Simulation summary

* ordered Sc0.4In0.4Al0.2N (C2/m), +0.75% [010] uniaxial strain: DFT-PBEsol electron effective mass 0.52 m0
* ordered Ta0.5Nb0.5VO5 (P4), shear strain of +3.38% between the [100] and [001] directions: DFT-PBEsol (remark: doubtful) electron effective mass 0.94 m0
* ordered W0.5Mo0.5Se0.25Te1.75 (Pm): DFT (LDA) (remark: doubtful) electron effective mass 0.52 m0
* ordered InSe0.75S0.25 (P3m1), -1% [1-100] uniaxial strain: PBE+D3(BJ) electron effective mass 0.09 m0
* matlockite (PbFCl) (P4/nmm), +1.5% biaxial strain in the (001) plane: DFT (LDA) electron effective mass 0.44 m0
* ordered Cd0.25Zn0.75S (P3m1): DFT-PBEsol electron effective mass 0.16 m0
* ordered Sc0.8In0.2N (R-3m): DFT-PBEsol electron effective mass 0.36 m0
* AlBN2 (Pmma), under 4.5 GPa pressure: DFT-r2SCAN electron effective mass 0.47 m0